Crystal, Space group, Theory, Remark, ΔH_mix relative to In2PAs (R3m) and In2NAs (R3m) [meV/atom]
In4PNAs2, "Pm, No. 6", DFT (r2SCAN), doubtful: it includes the strain energy of another functional's geometry, 24.12